Simulation summary

Within r2SCAN+rVV10, initially bare Al(110), after adsorbing 1.1 S per nm² (0.90 nm² cell) is found to have a no. of broken back bonds (whole cell) of 0.0.

A Ti-on-Zn substitution in ZnInGaO4 (No. 160) (orientationally averaged, ordered configuration, +2 charge state, without scattering by free carriers) was studied in r2SCAN + T-matrix and Boltzmann transport (remark: this method missed its lab check on dopants that give free carriers; the defect's scattering is probably a little low; the real, disordered material conducts heat much less well), where its defect concentration nd that lowers κL by 10% at 300 K equals 7e+19 cm^-3.